First-principles data

At the r2SCAN+U level, MnFe(BO3)2 [P-1] shows a n(O 2p) per atom summed over filled states of 5.0 and an occupied O 2p band centre relative to the VBM of -4.03 eV.
At the DFT (r2SCAN) level, YAsS [Pnma] shows a n(Y 4d) per atom summed over filled states of 1.9, a n(As 4s) per atom summed over filled states of 1.7, an occupied As 4s band center relative to the Fermi level of -10.95 eV, a n(As 4p) per atom summed over filled states of 3.4, a n(S 3p) per atom summed over filled states of 4.7 and an occupied S 3p band center relative to the Fermi level of -3.34 eV.